Calculated properties

1. Ba₂Sr₂P₂O in No. 139, +2% biaxial strain in (001), no Poisson relaxation: GW (G₀W₀@r²SCAN) computed E_gap 1.58 eV